Calculated properties

Task: estimate the r2SCAN+U+rVV10 result for Mn2BrF3 in P-3m1.
Answer: electrons per atom (filled shells, Mn 3d) 5.2, band centre from the valence band top (filled shells, Mn 3d) -2.38 eV, electrons per atom (filled shells, Br 4p) 5.6, band centre from the valence band top (filled shells, Br 4p) -2.10 eV, electrons per atom (filled shells, F 2p) 5.7 and band centre from the valence band top (filled shells, F 2p) -4.59 eV

Q: What does r2SCAN+U+rVV10 give for CrFe$_2$Cl$_8$ in No. 8?
A: The mean Bader basin volume (Fe) is 12.0 Å³, the mean Bader basin volume (Cr) is 9.2 Å³ and the mean Bader basin volume (Cl) is 30.0 Å³.